{"compound": "Zn₂Cu₄SiGeSe₆Te₂", "space_group": "#6", "method": "PET-MAD-S 1.6 (machine-learned potential)", "mixing energy relative to Cu₂ZnSiSe₃Te and Cu₂ZnGeSe₃Te in the Cm structure [meV/atom]": 0.829}